Crystal; Symmetry; Method; Remark; Debye characteristic temperature from elastic data [K]; experiment
AlP; No. 187; GFN1-xTB (tight binding); -; 425.0; AlP (F-43m): Debye temperature 687 K (300 K)
ordered AlAs0.5Sb0.5; No. 160; r2SCAN; -; 341.5; -
PdPtSe2; P-3m1; PBEsol; -; 124.8; -
ordered InP0.5As0.5; No. 5; GFN1-xTB (tight binding); -; 213.7; -
Ga4P2AsSb; No. 8; PET-OMat-S (machine-learned potential); -; 330.8; -
In3As2Sb; No. 44; PBEsol; -; 220.6; -
VNiSi; No. 216; PBE; -; 502.5; -
ordered Mg0.75Zn0.25O; No. 221; PET-OMat-S+D3(BJ) (machine-learned potential); -; 787.7; -
Ga8P3As3Sb2; No. 6; PET-MAD-S 1.6 (machine-learned potential); -; 331.9; -
Si5CGe4; Imm2; PBEsol; doubtful; 502.4; -
ordered AlP0.25As0.75; No. 6; GFN1-xTB (tight binding); -; 352.9; -
Fe; No. 225; LDA; doubtful; 704.4; Fe (α, Im-3m): Debye temperature 467 K (bulk)